Q: What does harmonic transition-state theory on RPBE//rev-vdW-DF2 give for the reaction MoO2I* → MoOI* + O* on Si-terminated tetragonal MoSi2(112) (remark: the surface itself rearranges; only an estimate, as no saddle converged)?
A: The 200 °C forward rate constant, log10(k/s⁻¹) is 4.9, the 300 °C forward rate constant, log10(k/s⁻¹) is 6.3 and the 400 °C forward rate constant, log10(k/s⁻¹) is 7.2.

Task: estimate the ωB97M-V//ωB97X-D3(BJ) result for the gas-phase dissociation Ti(OEt)3⁺ → Ti(OEt)2⁺ + OEt (remark: not checked against measurements; a structure keeps a stray imaginary mode).
Answer: fragmentation energy at 0 K 4.17 eV

Task: estimate the PBEsol on rescaled r2SCAN geometries result for C bound to the Ti vacancy in TiAl3 (space group I4/mmm, No. 139) (C next to 4 Al and 1 Ti) (remark: not checked against measurements; a site further from the vacancy may bind it more).
Answer: binding energy Eb between the vacancy and the C interstitial (zero-point vibrations omitted, positive if binding is favourable) -0.48 eV and trapping energy of interstitial carbon at the vacancy (positive if trapping is favourable, including r2SCAN zero-point energy) -0.47 eV

Task: estimate the PBE0-D3(BJ)/SMD//B3LYP-D4 with no outer waters result for the aqueous conversion of [Ga(C2H3O2)(OH)(H2O)4]⁺ (octahedral, singlet, ligand bound by 1 carboxyl O) to [Ga(C2H3O2)(OH)(H2O)3]⁺ (octahedral, singlet, ligand bound by 2 carboxyl O) (balanced by liquid water; ligand, in any protonation state: acetate) (remark: not checked against measurements).
Answer: standard ΔG at 25 °C 2.3 kJ/mol

Task: estimate the HSE06 on r2SCAN geometries result for an In atom (bonded to 5 O; 2.68 Å from the defect) at interstitial H (charge -1; as a hydroxyl; nearest metals Zn at 2.6 Å, In at 2.7 Å, In at 2.7 Å, Zn at 2.9 Å and In at 2.9 Å) in amorphous InGaZnO_x (In/Ga/Zn molar ratio 2/1/2) (remark: such values missed their lab check, which had only other elements; a learned potential made the glass; it may ionize in a larger cell; metals trap two of the electrons, and in HSE06 such forms are almost never as stable as charge +1).
Answer: C_Q(¹¹⁵In) 282 MHz

Q: What does optB88-vdW//r2SCAN+rVV10 give for the reaction MoCl5 → MoCl4* + Cl* on Cu2O(100) model of the Cu native oxide, with 5.6 bridging OH sites per nm² (1.43 nm² cell) (remark: r2SCAN+rVV10 missed its lab check on barriers; a lower path may exist; a spin crossing wasn't calculated; an electron probably moves on adsorption; includes a rearrangement of the surface)?
A: The Ea from the adsorbed state is 0.44 eV.

Q: What does ωB97M-V without VV10//ωB97X-D3(BJ) give for gaseous P(O)H2 (name: dihydridooxophosphorus) (remark: not checked against measurements)?
A: The static electronic polarizability (αxx + αyy + αzz)/3 is 4.59 Å3.

Task: estimate the PBE0-D3(BJ)//ωB97X-D3(BJ) result for the gas-phase dissociative ionization e⁻ + ZrMe4 → ZrMe3⁺ + CH3 + 2 e⁻ (remark: not checked against measurements).
Answer: thermochemical threshold at 0 K 9.39 eV

Q: What does RPBE on rescaled rev-vdW-DF2 geometries give for a single Ga-for-Si substitution in the terminating Si plane of CoSi2(111) (remark: the same calculation in rev-vdW-DF2 missed its lab check on pure metals; the thin clean slab is slightly more stable with its upper planes slid)?
A: The E_subst for Ga replacing Si, with μ(Ga) = E(GaH3, gas) − (3/2)E(H2, gas) and μ(Si) = E(solid Si) per atom is -0.91 eV and the E_seg (vs. equivalent site 6.1 Å deep, negative when this site is preferred) is -0.42 eV.

Q: What does RPBE at r2SCAN's lattice give for a substitutional Ba impurity at the Hf site next to a substitutional N impurity at the O site in baddeleyite-type HfO2 (charge +3, at a 3-fold site of O, C1 symmetry)?
A: The ⟨d(N–O)⟩ over 2 O neighbors of the defect N is 1.276 Å.

Q: What does r2SCAN+rVV10 give for the etch step (*Si)SiHF2 → *SiH + SiF2(g) (SiF2 leaving) on Si(111), with one H on each top Si atom (1.15 nm² cell) (remark: this method missed its lab check on barriers)?
A: The activation energy Ea is 2.27 eV and the ETS − E_products(ads) is 0.71 eV.

Task: estimate the RPBE on rescaled rev-vdW-DF2 geometries result for O substituting for one Si atom at a depth of 3.4 Å in Si/Ti-terminated TiSi(210) (axes b < c < a, O relaxes off the site) (remark: the same calculation in rev-vdW-DF2 missed its lab check on pure metals).
Answer: incorporation energy of O in place of Si (vs. gaseous H2O less H2 for O, crystalline Si for the removed atom) 0.71 eV and E_seg (vs. equivalent site 5.0 Å deep, negative when this site is preferred) -0.32 eV